HSE06 ΔSCF on r2SCAN geometries predicts that an aluminum-on-zinc substitution complexed with an aluminum-on-gallium substitution in InGaZnO$_{4}$ (indium gallium zinc oxide) (P2/m, #10) (Ga and Zn ordered in rows, charge +1, atom: Al with 5 O at 1.79 to 2.22 Å, part of the defect) (remark: such values missed their lab check, which had only other elements) has an Al 2p core-level binding energy shift relative to substitutional Al on the Ga site in charge state 0 of 0.64 eV.

HSE06 ΔSCF on r2SCAN geometries predicts that interstitial nitrogen complexed with a boron-on-aluminum substitution in wurtzite aluminium nitride (charge -1, atom: Al with 5 N at 1.85 to 2.16 Å, 2.2 Å from the defect) (remark: such values missed their lab check, which had only other elements) has an Al 2p core-electron binding energy shift (ΔCEBE) relative to the pristine lattice of -0.63 eV.

r2SCAN ΔSCF predicts that a phosphorus-on-aluminum substitution in alpha-aluminum(III) oxide (charge +2, atom: Al with 6 O at 1.81 to 2.03 Å, 2.7 Å from the defect) (remark: such values missed their lab check, which had only other elements) has an Al 2p core-electron binding energy shift (ΔCEBE) relative to the pristine lattice of 1.00 eV, an Al 2p BE shift due to initial-state effects, relative to the perfect lattice of 0.99 eV and a final-state relaxation contribution to the Al 2p BE shift from the perfect-lattice value of 0.01 eV.

HSE06 ΔSCF predicts that an Al atom (bonded to 5 O at 1.80 to 1.96 Å; 0.1 Å into the amorphous Al2O3 from the interface) in a stack of amorphous InGaZnO$_{4}$ with an amorphous Al$_{2}$O$_{3}$ overlayer (remark: atoms' shifts narrowly missed their lab check; one small model of the interface; the frozen core made Al's shifts 12% off in test molecules) has an Al 2p chemical shift from the average binding energy in the bulk-like region of the amorphous Al$_{2}$O$_{3}$ of 0.21 eV.

PBEsol ΔSCF on r2SCAN geometries gives an Al atom (bonded to 1 O at 1.88 Å, 1 N at 2.00 Å and 3 Ti at 2.81 to 2.98 Å; bonded to the added N; in the electrode's outer plane) at interstitial N (0.4 Å outside the electrode's outer plane) in a stack of Ti$_{3}$AlC(001)/m-HfO$_{2}$(001)/Ti$_{3}$AlC(001) stack (remark: atoms' shifts narrowly missed their lab check; one small model of the interface; the stack's own moments are left out; the frozen core made Al's shifts 12% off in test molecules) an Al 2p core-level shift relative to the same atom in the defect-free structure of 0.43 eV, an initial-state term of ΔE$_{B}$(Al 2p) relative to the same atom in the defect-free model of 0.25 eV and a final-state contribution to the Al 2p core-level shift relative to the same atom without the defect of 0.18 eV.

PBEsol ΔSCF on HSE06 geometries predicts that an Al atom (bonded to 5 O at 1.74 to 2.13 Å; 3.5 Å from the defect's centre; 5.2 Å into the amorphous Al2O3 from the interface) at an O vacancy (charge +2; 5.8 Å into the amorphous Al2O3 from the interface) in a stack of Al2O3 on cation-terminated In0.5Ga0.5As(001) (remark: atoms' shifts narrowly missed their lab check; one small model of the interface; the alloy is an ordered stand-in; atoms move off their sites; the frozen core made Al's shifts 12% off in test molecules) has an Al 2p core-level shift relative to the same atom in the defect-free structure of 0.63 eV, an initial-state term of ΔE$_{B}$(Al 2p) relative to the same atom in the defect-free model of 0.74 eV and a final-state contribution to the Al 2p core-level shift relative to the same atom without the defect of -0.11 eV.

HSE06 ΔSCF predicts that an Al atom (bonded to 4 N at 1.86 to 1.91 Å; 3.8 Å from the defect's centre; 1.6 Å into the Al0.25Ga0.75N from the interface at the Ga face (0001) of GaN) at interstitial H (charge -1; 2.3 Å into the Al0.25Ga0.75N from the interface at the Ga face (0001) of GaN) in a stack of fully strained Al$_{0.25}$Ga$_{0.75}$N on (0001) GaN (remark: atoms' shifts narrowly missed their lab check; one small model of the interface; the alloy is an ordered stand-in; the frozen core made Al's shifts 12% off in test molecules) has an Al 2p core-level shift relative to the same atom in the defect-free structure of -0.53 eV.

HSE06 ΔSCF predicts that an Al atom (bonded to 5 O at 1.76 to 1.95 Å; 5.0 Å into the amorphous Al2O3 from the interface) in a stack of layer of (100)-oriented o-HfO$_{2}$ with an amorphous Al$_{2}$O$_{3}$ underlayer (remark: atoms' shifts narrowly missed their lab check; one small model of the interface; the frozen core made Al's shifts 12% off in test molecules) has an Al 2p chemical shift from the average binding energy in the bulk-like region of the amorphous Al$_{2}$O$_{3}$ of -0.07 eV.